## Cd1 Mg1 Te2 [P3m1, trigonal]
r2SCAN+rVV10 and r2SCAN results
wavenumber of the most intense Raman band: 116 cm^-1
% of total integrated Raman intensity in the dominant peak: 45
absolute Raman efficiency of the dominant peak: 92 ×10⁻⁹ per cm per sr
sum of the scattering efficiencies of all Raman lines: 200 ×10⁻⁹ per cm per sr
average electronic contribution to the dielectric constant: 6.02

## Ge1 Se2 Sn1 [Pmc2_1, orthorhombic]
r2SCAN+rVV10 and r2SCAN results
wavenumber of the most intense Raman band: 143 cm^-1
% of total integrated Raman intensity in the dominant peak: 19
absolute Raman efficiency of the dominant peak: 21000 ×10⁻⁹ per cm per sr
sum of the scattering efficiencies of all Raman lines: 110000 ×10⁻⁹ per cm per sr
average electronic contribution to the dielectric constant: 14.21

## As1 Ga1 O3 [Cm, monoclinic]
DFT (r2SCAN) results
wavenumber of the most intense Raman band: 486 cm^-1
% of total integrated Raman intensity in the dominant peak: 28
absolute Raman efficiency of the dominant peak: 93 ×10⁻⁹ per cm per sr
sum of the scattering efficiencies of all Raman lines: 340 ×10⁻⁹ per cm per sr
average electronic contribution to the dielectric constant: 3.83

## Cd1 Mg1 S2 [I-42d, tetragonal]
DFT (r2SCAN) results
wavenumber of the most intense Raman band: 99 cm^-1
% of total integrated Raman intensity in the dominant peak: 42
absolute Raman efficiency of the dominant peak: 91 ×10⁻⁹ per cm per sr
sum of the scattering efficiencies of all Raman lines: 220 ×10⁻⁹ per cm per sr
average electronic contribution to the dielectric constant: 4.50

## Ag2 Cd1 Ga2 S8 Zn3 [P1, triclinic]
DFT (r2SCAN) results
wavenumber of the most intense Raman band: 255 cm^-1
% of total integrated Raman intensity in the dominant peak: 14
absolute Raman efficiency of the dominant peak: 180 ×10⁻⁹ per cm per sr
sum of the scattering efficiencies of all Raman lines: 1200 ×10⁻⁹ per cm per sr
average electronic contribution to the dielectric constant: 5.74

## Al4 As4 Cd1 Se1 [R3m, rhombohedral]
DFT (r2SCAN) results
wavenumber of the most intense Raman band: 352 cm^-1
% of total integrated Raman intensity in the dominant peak: 35
absolute Raman efficiency of the dominant peak: 300 ×10⁻⁹ per cm per sr
sum of the scattering efficiencies of all Raman lines: 860 ×10⁻⁹ per cm per sr
average electronic contribution to the dielectric constant: 7.94

## GeSi3O8 [P3221]
DFT (r2SCAN) results
wavenumber of the most intense Raman band: 455 cm^-1
% of total integrated Raman intensity in the dominant peak: 51
absolute Raman efficiency of the dominant peak: 69 ×10⁻⁹ per cm per sr
sum of the scattering efficiencies of all Raman lines: 130 ×10⁻⁹ per cm per sr
average electronic contribution to the dielectric constant: 2.50

## kilchoanite (tricalcium disilicate)
DFT (r2SCAN) results
wavenumber of the most intense Raman band: 666 cm^-1
% of total integrated Raman intensity in the dominant peak: 12
absolute Raman efficiency of the dominant peak: 11 ×10⁻⁹ per cm per sr
sum of the scattering efficiencies of all Raman lines: 91 ×10⁻⁹ per cm per sr
average electronic contribution to the dielectric constant: 2.81

## Ba2Bi2O5 [P21/c]
DFT (r2SCAN) results
wavenumber of the most intense Raman band: 596 cm^-1
% of total integrated Raman intensity in the dominant peak: 24
absolute Raman efficiency of the dominant peak: 550 ×10⁻⁹ per cm per sr
sum of the scattering efficiencies of all Raman lines: 2300 ×10⁻⁹ per cm per sr
average electronic contribution to the dielectric constant: 4.76

## Ge3 Na1 P3 [Pmc2_1, orthorhombic]
DFT (r2SCAN) results
wavenumber of the most intense Raman band: 92 cm^-1
% of total integrated Raman intensity in the dominant peak: 16
absolute Raman efficiency of the dominant peak: 1400 ×10⁻⁹ per cm per sr
sum of the scattering efficiencies of all Raman lines: 8800 ×10⁻⁹ per cm per sr
average electronic contribution to the dielectric constant: 8.40

## Ag2 Mg1 S4 Si1 [I-4, tetragonal]
DFT (r2SCAN) results
wavenumber of the most intense Raman band: 396 cm^-1
% of total integrated Raman intensity in the dominant peak: 24
absolute Raman efficiency of the dominant peak: 400 ×10⁻⁹ per cm per sr
sum of the scattering efficiencies of all Raman lines: 1700 ×10⁻⁹ per cm per sr
average electronic contribution to the dielectric constant: 5.24

## Co2 Si1 Ti1 [Fm-3m, cubic]
DFT (r2SCAN) results
wavenumber of the most intense Raman band: 242 cm^-1

## K2(HCO3)F·H2O [P2_1/m, monoclinic]
DFT (r2SCAN) results
wavenumber of the most intense Raman band: 3298 cm^-1
% of total integrated Raman intensity in the dominant peak: 18
absolute Raman efficiency of the dominant peak: 27 ×10⁻⁹ per cm per sr
sum of the scattering efficiencies of all Raman lines: 150 ×10⁻⁹ per cm per sr
average electronic contribution to the dielectric constant: 2.07

## LaAg2BiO2Se2 [P4mm]
DFT (r2SCAN) results
wavenumber of the most intense Raman band: 175 cm^-1
% of total integrated Raman intensity in the dominant peak: 28
absolute Raman efficiency of the dominant peak: 3500 ×10⁻⁹ per cm per sr
sum of the scattering efficiencies of all Raman lines: 12000 ×10⁻⁹ per cm per sr
average electronic contribution to the dielectric constant: 8.98

## silver nitrate [R3c, rhombohedral]
DFT (r2SCAN) results
wavenumber of the most intense Raman band: 1055 cm^-1
% of total integrated Raman intensity in the dominant peak: 44
absolute Raman efficiency of the dominant peak: 1100 ×10⁻⁹ per cm per sr
sum of the scattering efficiencies of all Raman lines: 2400 ×10⁻⁹ per cm per sr
average electronic contribution to the dielectric constant: 3.42

## LaTiSbO6 [P312]
DFT (r2SCAN) results
wavenumber of the most intense Raman band: 680 cm^-1
% of total integrated Raman intensity in the dominant peak: 40
absolute Raman efficiency of the dominant peak: 300 ×10⁻⁹ per cm per sr
sum of the scattering efficiencies of all Raman lines: 760 ×10⁻⁹ per cm per sr
average electronic contribution to the dielectric constant: 4.24